Calculated properties

Ba2HFI2 in P-4m2, on the lattice of Ba2HFBr2 | DD-r2SCANH | calculated lowest direct bandgap 5.229 eV
K2AlH5 in P4/mmm | HLE16 | calculated lowest direct bandgap 3.993 eV
In3GaAl2Sb6 in P3m1 | SCAN0 | calculated lowest direct bandgap 1.058 eV
rhombohedral indium(II) selenide | rev-vdW-DF2 | calculated lowest direct bandgap 0.153 eV; vs expt.: smallest direct gap 1.35 eV (rhombohedral)
BaZnO2 in Cmcm, -1.5% biaxial strain in the (001) plane, other dimensions held | M06-SX | calculated lowest direct bandgap 4.389 eV
LaCu2BiO2Se2 in P4mm, +1.5% biaxial strain in the (100) plane, other dimensions held | LC-ωPBE | calculated lowest direct bandgap 5.251 eV
SrAg6F8 in R-3, -1.5% uniaxial strain along [1-100] | DFT-r2SCAN (remark: doubtful: the cell may not be fully relaxed) | calculated lowest direct bandgap 1.212 eV
GeBi4STe6 in P-3m1 | DFT-HSE06 | calculated lowest direct bandgap 0.772 eV | m_h* (harmonic average over directions) 0.196 m_e
AlB4N5 in I-4m2 | DFT-HSE06 | calculated lowest direct bandgap 5.092 eV
RbNCO in R3m | PBE0 | calculated lowest direct bandgap 6.610 eV
half-Heusler YPdSb in F-43m, -2.4% biaxial strain in the (001) plane | DFT-HSE06 | calculated lowest direct bandgap 1.288 eV
Rb4AlGa3Si2Ge2 in Imm2, +2.4% uniaxial strain along [001] | DFT-HSE06 | calculated lowest direct bandgap 0.615 eV
HfRuIrAl in F-43m, -1% uniaxial strain along [111] | HSEsol | calculated lowest direct bandgap 0.590 eV | energy difference ΔE with respect to the unstrained lattice 1.806 meV atom⁻¹ | uniaxial stress σ (positive in tension) -3.856 GPa
Bi2O2S in Pnnm, +0.5% uniaxial strain along [001] | RS-DDH | calculated lowest direct bandgap 1.960 eV
BaBiO2I in I4mm, +4.5% shear strain between [100] and [001] | M08-HX | calculated lowest direct bandgap 5.858 eV
YHf2TaO8 in I-4m2, on the lattice of YGe2TaO8 | GAM | calculated lowest direct bandgap 3.540 eV
rhombohedral aluminium carbide, -2.4% uniaxial strain along [11-20] | DFT-HSE06 | calculated lowest direct bandgap 2.759 eV
Sc2InN3 in P-3m1, -3.6% biaxial strain in the (0001) plane | DFT-r2SCAN | calculated lowest direct bandgap 2.177 eV
AsSBr in P63mc | DD-PBE0 | calculated lowest direct bandgap 2.007 eV
ZrFeRhGa in F-43m, +1.5% biaxial strain in the (001) plane, other dimensions held | DFT-HSE06 (remark: doubtful) | calculated lowest direct bandgap 0.775 eV
Cs4RbCuO2Te in P4/mmm, +1.12% shear strain between [110] and [001] | DFT-HSE06 | calculated lowest direct bandgap 1.977 eV | energy difference ΔE with respect to the unstrained lattice 0.080 meV atom⁻¹ | shear stress σ_s 0.062 GPa
Ag3NbSeTe3 in R3m, on the lattice of K3NbSeTe3 | r2SCAN0 | calculated lowest direct bandgap 2.509 eV
LaAuO2 in R-3m | BLYP | calculated lowest direct bandgap 3.038 eV
zinc-blende CdS in F-43m | r2SCAN+D4 | calculated lowest direct bandgap 1.543 eV; vs expt.: band gap 2.42 eV (sphalerite, 298 K)